Simulation summary

crystal	system	method	remark	result
SiO2 glass with six Si atoms per OH group (represented by Si36O75H6)	reaction Si-O + CH3OH → Si-OCH3 + H-O of one molecule with one Si-O bond, single reaction site picked for a low TS: breaking bond 1.63 Å, first shell of attacked Si 4 O, first shell of leaving O 2 Si, angle at leaving atom 136°	r2SCAN+rVV10	the glass is a bond-switching model; other bonds change too	zero-point correction to the energy of the molecule beside the bond before it reacts (relative to the free gas and the empty glass) 0.09 eV
hydrogenated amorphous silicon carbide (SiC:H) with 42% H (modelled as Si40C44H60)	reaction Si-H + HBr → Si-Br + H2 of one molecule with one Si-H bond, at one 1.5 Å bond picked for a low transition state, with the attacked Si bonded to 1 H and 3 C, and the leaving H to 1 Si	r2SCAN+rVV10	the glass is a bond-switching model	zero-point correction to the energy of the molecule beside the bond before it reacts (relative to the free gas and the empty glass) 0.04 eV; zero-point correction to the transition-state energy (relative to the free gas and the empty glass) 0.01 eV; zero-point correction to the reaction energy (from the free gas and the empty glass, with the by-product removed to the gas) -0.10 eV
WO3 (amorphous)	reaction W-O + H2O → W-OH + H-O of one molecule with one W-O bond, one representative site, d(W–O) = 1.83 Å, ∠W–O–W = 112°, attacked W bound to 6 O, leaving O to 2 W	r2SCAN+rVV10	a learned potential made the glass; other bonds change too; its cells are open ones, with large voids	zero-point correction to the energy of the molecule beside the bond before it reacts (relative to the free gas and the empty glass) 0.10 eV
borophosphosilicate glass with three B and two P to 14 Si (modelled as Si28B6P4O75)	reaction P-O + CH3OH → P-OCH3 + H-O of one molecule with one P-O bond, at one 1.58 Å bond picked for a low transition state, with the attacked P bonded to 4 O, and the leaving O to 1 P and 1 Si at an angle of 137° to the bond	r2SCAN+rVV10	the glass is a bond-switching model	zero-point correction to the energy of the molecule beside the bond before it reacts (relative to the free gas and the empty glass) 0.07 eV; zero-point correction to the reaction energy (from the free gas and the empty glass) 0.07 eV
ZrO2 (amorphous)	reaction Zr-O + HBr → Zr-Br + H-O of one molecule with one Zr-O bond, single reaction site picked for a low TS: breaking bond 1.96 Å, first shell of attacked Zr 6 O, first shell of leaving O 2 Zr, angle at leaving atom 146°	r2SCAN+rVV10	a learned potential made the glass; other bonds change too	zero-point correction to the energy of the molecule beside the bond before it reacts (relative to the free gas and the empty glass) 0.09 eV; zero-point correction to the transition-state energy (relative to the free gas and the empty glass) 0.04 eV; zero-point correction to the reaction energy (from the free gas and the empty glass) 0.18 eV
amorphous HfO2	reaction Hf-O + H2S → Hf-SH + H-O of one molecule with one Hf-O bond, at one 2.12 Å bond picked for a low transition state, with the attacked Hf bonded to 7 O, and the leaving O to 3 Hf at angles of 103° and 141° to the bond	r2SCAN+rVV10	a learned potential made the glass; other bonds change too	zero-point correction to the energy of the molecule beside the bond before it reacts (relative to the free gas and the empty glass) 0.10 eV